Task: estimate the r2SCAN with spin–orbit coupling result for CoFeTiSc (F-43m).
Answer: m_orb(Fe) for M ∥ c 0.018 Bohr magnetons, m_orb(Co) for M ∥ c 0.039 Bohr magnetons, orbital moment per Fe atom (M ∥ a) 0.021 Bohr magnetons and orbital moment per Co atom (M ∥ a) 0.039 Bohr magnetons

Task: estimate the r2SCAN with spin–orbit coupling result for Bi2FeHf3Sc3 (P-62m).
Answer: m_orb(Fe) for M ∥ c 0.013 Bohr magnetons, m_orb(Bi) for M ∥ c 0.002 Bohr magnetons, orbital moment per Sc atom (M ∥ a) 0.003 Bohr magnetons, orbital moment per Fe atom (M ∥ a) 0.045 Bohr magnetons and orbital moment per Bi atom (M ∥ a) 0.004 Bohr magnetons

Q: What does r2SCAN with spin–orbit coupling give for Pd3FeSc4 (P4/mmm)?
A: The m_orb(Fe) for M ∥ c is 0.054 Bohr magnetons and the orbital moment per Fe atom (M ∥ a) is 0.058 Bohr magnetons.

Q: What does r2SCAN with spin–orbit coupling give for RhCo2YB (P4/mmm)?
A: The m_orb(Co) for M ∥ c is 0.032 Bohr magnetons and the m_orb(B) for M ∥ c is -0.004 Bohr magnetons.

Q: What does r2SCAN with spin–orbit coupling give for Ti2Mn (I4/mcm)?
A: The m_orb(Ti) for M ∥ c is -0.016 Bohr magnetons, the m_orb(Mn) for M ∥ c is 0.008 Bohr magnetons, the orbital moment per Ti atom (M ∥ a) is -0.015 Bohr magnetons and the orbital moment per Mn atom (M ∥ a) is 0.008 Bohr magnetons.

Q: What does r2SCAN with spin–orbit coupling give for MoBr3 (P63/mcm)?
A: The m_orb(Mo) for M ∥ c is -0.012 Bohr magnetons and the Mo orbital moment for magnetization along [1 −1 0] is -0.011 Bohr magnetons.

Q: What does r2SCAN with spin–orbit coupling give for IrFe3 (R-3m)?
A: The m_orb(Fe) for M ∥ c is 0.084 Bohr magnetons, the m_orb(Ir) for M ∥ c is 0.118 Bohr magnetons, the orbital moment per Fe atom (M ∥ a) is 0.077 Bohr magnetons and the orbital moment per Ir atom (M ∥ a) is 0.095 Bohr magnetons.

Task: estimate the r2SCAN with spin–orbit coupling result for CoFe3 (C2/m).
Answer: orbital magnetic moment of cobalt with spins along [0.64 0 1] 0.075 Bohr magnetons

Task: estimate the r2SCAN with spin–orbit coupling result for NiFe2B2 (P4/mbm).
Answer: m_orb(Fe) for M ∥ c 0.043 Bohr magnetons, m_orb(Ni) for M ∥ c 0.028 Bohr magnetons, m_orb(B) for M ∥ c -0.001 Bohr magnetons, orbital moment per Fe atom (M ∥ a) 0.033 Bohr magnetons and orbital moment per B atom (M ∥ a) -0.002 Bohr magnetons

Q: What does r2SCAN with spin–orbit coupling give for Pt8Ru (I4/mmm)?
A: The m_orb(Ru) for M ∥ c is 0.082 Bohr magnetons and the Ru orbital moment for magnetization along [110] is 0.065 Bohr magnetons.

Task: estimate the r2SCAN with spin–orbit coupling result for Eu2(CN2)Br2 (C2/m).
Answer: Eu orbital moment for magnetization along [403] -0.010 Bohr magnetons and m_orb(Eu) for M ∥ b -0.010 Bohr magnetons

Task: estimate the r2SCAN with spin–orbit coupling result for NbCoPt6 (C2/m).
Answer: orbital magnetic moment of niobium with spins along [1 0 −0.82] -0.010 Bohr magnetons, orbital magnetic moment of cobalt with spins along [1 0 −0.82] 0.082 Bohr magnetons, m_orb(Nb) for M ∥ b -0.010 Bohr magnetons and m_orb(Co) for M ∥ b 0.072 Bohr magnetons

Task: estimate the r2SCAN with spin–orbit coupling result for Pt8FeV2 (C2/m).
Answer: V orbital moment for magnetization along [3 0 −1] 0.068 Bohr magnetons, Fe orbital moment for magnetization along [3 0 −1] 0.084 Bohr magnetons and m_orb(Fe) for M ∥ b 0.078 Bohr magnetons

Q: What does r2SCAN with spin–orbit coupling give for MnCa5O6 (C2/m)?
A: The orbital magnetic moment of manganese with spins along [0.09 0 1] is 0.002 Bohr magnetons and the orbital magnetic moment of manganese with spins along [1 −0.02 0.17] is 0.002 Bohr magnetons.

Q: What does r2SCAN with spin–orbit coupling give for PdRhNiHf (Pmmm)?
A: The m_orb(Rh) for M ∥ c is 0.015 Bohr magnetons and the m_orb(Pd) for M ∥ c is 0.009 Bohr magnetons.

Q: What does r2SCAN with spin–orbit coupling give for RhRuMnHf (F-43m)?
A: The Ru orbital moment for magnetization along [110] is 0.004 Bohr magnetons and the Rh orbital moment for magnetization along [110] is 0.022 Bohr magnetons.

Task: estimate the r2SCAN with spin–orbit coupling result for Gd2RbF7 (Cmmm).
Answer: m_orb(Gd) for M ∥ b 0.015 Bohr magnetons and orbital moment per Gd atom (M ∥ a) 0.015 Bohr magnetons

Task: estimate the r2SCAN with spin–orbit coupling result for Co10HfLa (Pmmm).
Answer: orbital moment per La atom (M ∥ a) -0.021 Bohr magnetons, orbital moment per Hf atom (M ∥ a) -0.040 Bohr magnetons, m_orb(La) for M ∥ b -0.021 Bohr magnetons and m_orb(Hf) for M ∥ b -0.038 Bohr magnetons

Task: estimate the r2SCAN with spin–orbit coupling result for Ir2VNbCa (I-4m2).
Answer: m_orb(Ir) for M ∥ c 0.012 Bohr magnetons and orbital moment per Ir atom (M ∥ a) 0.010 Bohr magnetons

Task: estimate the r2SCAN with spin–orbit coupling result for Fe2CoSi (Immm).
Answer: m_orb(Fe) for M ∥ c 0.050 Bohr magnetons and m_orb(Fe) for M ∥ b 0.046 Bohr magnetons

Q: What does r2SCAN with spin–orbit coupling give for RuSrO4 (I4_1/amd)?
A: The m_orb(Ru) for M ∥ c is -0.058 Bohr magnetons, the m_orb(O) for M ∥ c is 0.005 Bohr magnetons, the orbital moment per Ru atom (M ∥ a) is -0.044 Bohr magnetons and the orbital moment per O atom (M ∥ a) is 0.005 Bohr magnetons.

Task: estimate the r2SCAN with spin–orbit coupling result for MnY2N3 (Immm).
Answer: orbital moment per Mn atom (M ∥ a) -0.008 Bohr magnetons and m_orb(Mn) for M ∥ c 0.002 Bohr magnetons

Task: estimate the r2SCAN with spin–orbit coupling result for Tc2VO8 (C2/m).
Answer: orbital magnetic moment of vanadium with spins along [−0.10 0 1] -0.042 Bohr magnetons and orbital magnetic moment of technetium with spins along [−0.10 0 1] -0.005 Bohr magnetons

Q: What does r2SCAN with spin–orbit coupling give for SnCu4Mn (F-43m)?
A: The Mn orbital moment for magnetization along [1 −1 1] is 0.010 Bohr magnetons and the Mn orbital moment for magnetization along [110] is 0.010 Bohr magnetons.